Computed values

DD-RSH-CAM predicts that antisite zinc on the titanium sublattice (Zn_{Ti}) in ZnTi(BO3)2 [P21/c, no. 14] (remark: further charges may be stable) has a transition level above valence band (-1/-2) of 2.32 eV and a transition level below conduction band (-1/-2) of 3.63 eV.
r2SCAN+rVV10 with HSE06 band edges predicts that interstitial tellurium (Te_{i}) in ordered Cd0.25Zn0.75Te [P-43m, no. 215] has a transition level above valence band (+2/+1) of 0.27 eV, a transition level below conduction band (+2/+1) of 1.77 eV, a transition level above valence band (+1/0) of 0.41 eV and a transition level below conduction band (+1/0) of 1.63 eV.
r2SCAN with HSE06 band edges gives In vacancy in In6TeO12 [R-3] (remark: further charges may be stable) a transition level above valence band (+3/+2) of 0.40 eV, a transition level below conduction band (+3/+2) of 2.47 eV, a transition level above valence band (+2/+1) of 1.09 eV, a transition level below conduction band (+2/+1) of 1.78 eV, a transition level above valence band (+1/0) of 1.76 eV and a transition level below conduction band (+1/0) of 1.11 eV.
r2SCAN meta-GGA gives P on Si's site next to interstitial N in 4H-SiC [P63mc] a transition level above valence band (+2/+1) of -0.15 eV and a transition level above valence band (+1/0) of 1.22 eV.